Simulation summary

Task: estimate the r2SCAN on r2SCAN+rVV10 geometries result for a V atom (in Cl2HOV; bonded to O and 2 Cl, and to 2 O of the surface) of the adsorbed product of the step O-VCl3* + H2O + H2O → O-VCl2(OH)* + HCl + H2O (earlier: VCl4 binds at O-H and loses Cl as HCl) on α-cristobalite SiO2(101) with 4.9 single silanols per nm² (coverage 0.61 per nm²) (remark: the product may have lower forms).
Answer: Bader charge of V (ground state) 2.02 e and local spin moment of V (ground state) 0.99 μB

Q: What does r2SCAN meta-GGA give for interstitial V in WN (Pm-3m)?
A: The Bader charge of V is 1.57 e, the magnetic moment of V is 1.35 μB, the relaxation volume is 6.6 Å³ and the shortest V-N distance is 2.07 Å.